| compound | symmetry | functional | volume per atom [A^3/atom] |
|---|---|---|---|
| Co5Mn6Ge | P3m1 | r2SCAN meta-GGA | 12.0 |